Calculated properties

Within harmonic transition-state theory on optB88-vdW//rev-vdW-DF2, the reaction IrCp(CO)2* → Ir(CO)2* + (Cp)* on Ir(111) (remark: the same calculation in rev-vdW-DF2 missed its lab check on barriers) is found to have a log10 of the forward rate constant in s⁻¹ (200 °C) of 8.7, a log10 of the forward rate constant in s⁻¹ (300 °C) of 9.5, a log10 of the forward rate constant in s⁻¹ (400 °C) of 10.0, a log10 of the backward rate constant in s⁻¹ (300 °C, per site at unit coverages) of 6.7 and a log10 of the reaction probability per collision from the gas (300 °C) of 0.0.

Within ωB97X-D3(BJ), the activated complex in the gas-phase reaction between HfI4 and Si(NH2)3 yielding HfI3 and SiI(NH2)3 (doublet path; second reactant: a molecular model of a K centre, which is a threefold Si with an unpaired electron; surface modeled: silicon nitride) (remark: another of the model's groups binds in the highest saddle, which may lie too low) is found to have a magnitude of the imaginary frequency of 53 cm-1, a Hf-N distance (additional bond between the two reactants) of 2.37 Å, a Hf-N Mayer bond order (additional bond between the two reactants) of 0.40, a Hf-Si distance (additional bond between the two reactants) of 2.89 Å, a Hf-Si Mayer bond order (additional bond between the two reactants) of 0.42 and a total Hirshfeld charge on the first reactant's atoms of -0.28 e.